First-principles data

Ti$_{2}$Al$_{3}$C$_{4}$ in P6$_{3}$/mmc, no. 194, on the lattice of Hf2Al3C4 by PBEsol => density of states N(E) averaged over approximately E$_{F}$ ± 0.4 eV 0.182 states/eV per atom